{"formula": "potassium lithium tin sulfide KLiSnS2", "sg": "C2/m, #12", "xc": "r2SCAN+SOC", "spin-orbit-induced spin splitting in the valence band [meV]": 0.00, "valence-band spin-splitting coefficient α [eV Å]": 0.00, "spin splitting ΔCB [meV]": 0.00, "coefficient α of the linear-in-k spin splitting in the conduction band [eV Å]": 0.00}
{"formula": "KPbAsF6", "sg": "P3, #143", "xc": "r2SCAN+SOC", "spin-orbit-induced spin splitting in the valence band [meV]": 0.00, "spin splitting ΔCB [meV]": 390}
{"formula": "CaBi2O4", "sg": "Cm", "xc": "r2SCAN+SOC", "spin-orbit-induced spin splitting in the valence band [meV]": 16, "spin splitting ΔCB [meV]": 160, "coefficient α of the linear-in-k spin splitting in the conduction band [eV Å]": 0.49}
{"formula": "C16H20N4O4", "sg": "P-1", "xc": "r2SCAN+SOC", "spin-orbit-induced spin splitting in the valence band [meV]": 0.00, "valence-band spin-splitting coefficient α [eV Å]": 0.00, "spin splitting ΔCB [meV]": 0.00, "coefficient α of the linear-in-k spin splitting in the conduction band [eV Å]": 0.00}